DFT results

| formula | space group | system | functional | remark | ⁴⁷Ti hyperfine matrix eigenvalue with the smallest absolute value [MHz] | ⁴⁷Ti principal hyperfine coupling constant (intermediate in magnitude) [MHz] | ⁴⁷Ti hyperfine matrix eigenvalue with the largest absolute value [MHz] | core-polarization contribution to the ⁴⁷Ti isotropic hyperfine coupling [MHz] |
|---|---|---|---|---|---|---|---|---|
| rutile TiO₂ | - | point defect Mn_Ti, charge +1, spin 2, about C1 symmetry, nucleus: Ti with 6 O at 1.81 to 2.19 Å, 3.82 Å from the atom with the most spin, mean of 2 alike | HSE06 hybrid DFT | hardly checked against measurements for such a metal; a lower, rearranged state exists | 0.55 | 0.58 | 0.66 | -0.17 |
| HfSiO₄ | I4₁/amd | P_Si–Ti_Hf center, charge -1, spin 1, about Cs symmetry, nucleus: Ti with 7 O at 2.13 to 2.46 Å, part of the defect and with the most spin | HSE06 hybrid DFT | transition-metal guests' couplings missed their lab check; much of the isotropic part may be the PAW potential's error; the orbital term is left out, and may be large | 33.5 | 50.0 | 51.1 | 55.2 |
| MgO | Fm-3m | Li on Mg's site next to Ti on Mg's site, charge 0, spin 1/2, about Cs symmetry, nucleus: Ti with 6 O at 1.97 to 2.13 Å, part of the defect and with the most spin | HSE06 hybrid DFT | transition-metal guests' couplings missed their lab check; much of the isotropic part may be the PAW potential's error; the orbital term is left out, and may be large | 26.4 | 26.4 | 79.2 | 60.0 |